Computed values

BiSb3Te6, neutral point defect V_Te (site 6 of 6) in a sheet, 20-atom cell, from the pure elements by PBEsol+D3(BJ) (remark: doubtful: it includes the strain energy of another functional's geometry) => formation energy 1.37 eV
VPtSi (No. 216), neutral point defect v_V, 24-atom cell, from the pure elements by rev-vdW-DF2 (remark: doubtful: it includes the strain energy of another functional's geometry) => formation energy 0.03 eV
PbSnSTe (No. 160), neutral point defect Sn_S, 28-atom cell, from the pure elements by PBE+rVV10L (remark: doubtful) => formation energy 1.82 eV
Ga3AlAs4 (No. 1), neutral point defect As_Ga (site 2 of 3), under +1% of biaxial strain in the (001) plane ({311} on the underlying cubic axes), 32-atom cell, from the pure elements by r2SCAN+D4 (remark: doubtful: it includes the strain energy of another functional's geometry) => formation energy 2.34 eV
trigonal Se, neutral point defect Se_i, 27-atom cell, from the pure elements by PBE+D3(BJ) => formation energy 2.17 eV
hexagonal Laves phase HfAl2, neutral point defect Hf_Al (site 1 of 2), 36-atom cell, Al-rich by MACE-MPA-0 (machine-learned potential) => formation energy 2.22 eV
half-Heusler YPtBi, neutral point defect V_Pt, 24-atom cell, from the pure elements by LDA (remark: doubtful: it includes the strain energy of another functional's geometry) => formation energy 2.01 eV
InAlS3 (No. 194), neutral point defect Li_i, 30-atom cell, from the pure elements by MACE-MPA-0 (machine-learned potential) => formation energy -0.79 eV
calcite-type MgCO3, neutral point defect V_C, 30-atom cell, from the pure elements by PBEsol => formation energy 10.27 eV
GaAlO3 (No. 155), neutral point defect V_Al, 40-atom cell, from the pure elements by PBE => formation energy 11.63 eV
Mg2SSe (No. 12), neutral point defect V_S, under -2.4% of biaxial strain in the (11-20) plane ({110} on the underlying cubic axes), 72-atom cell, from the pure elements by PBE (remark: doubtful: it includes the strain energy of another functional's geometry) => formation energy 4.12 eV
HfTiO4 (Pmc21), neutral Ti vacancy, 24-atom cell, from the pure elements by r²SCAN => formation energy 16.40 eV
Zr2CSi (No. 26), neutral point defect Si_i, 32-atom cell, from the pure elements by PBEsol => formation energy 1.99 eV
CaGa2P2 (No. 194), neutral point defect H_i, 30-atom cell, from the pure elements by RPBE (remark: doubtful: it includes the strain energy of another functional's geometry) => formation energy 1.76 eV
Mg2TiSiO6 (R3), neutral Ti vacancy, 40-atom cell, from the pure elements by PBE => formation energy 13.91 eV
WRu (No. 187), neutral point defect W_Ru, 36-atom cell, Ru-rich by PET-OMAD-S (machine-learned potential) => formation energy 0.57 eV